When the (111) surface of cubic bixbyite In$_{2}$O$_{3}$, initially clean, following adsorption of 10.1 HBr nm⁻² (periodic surface cell, 1.78 nm² in area) is calculated with rev-vdW-DF2//r2SCAN+rVV10 (remark: a rebuilt layer, which a real surface needn't reach), the shift of the vacuum level from the unmodified surface (against the potential deep in the slab) is 1.43 eV.
When initially clean m-HfO$_{2}$(001) after O → 2 Cl exchange at 5.7 O/nm² (rearranged structure) (periodic surface cell, 1.05 nm² in area) is calculated with RPBE//r2SCAN+rVV10 (remark: a rebuilt layer, which a real surface needn't reach), the shift of the vacuum level from the unmodified surface (against the potential deep in the slab) is 0.50 eV.
When a rearranged form of α-cristobalite SiO2(101) with NH2, after replacing 0.6 NH2 per nm² by Cl (periodic surface cell, 1.63 nm² in area) is calculated with HSE06//r2SCAN+rVV10 (remark: the surface is metastable, as it has a lower form), the shift of the vacuum level from the unmodified surface (against the potential deep in the slab) is 0.28 eV.
We ran r2SCAN+rVV10 on initially bare wurtzite-structure ZnO(10$\bar{1}$0) in which each of 6.0 O per nm² has been replaced by 2 Br (periodic surface cell, 1.34 nm² in area) and found that its shift of the vacuum level from the unmodified surface (against the potential deep in the slab) is 1.29 eV.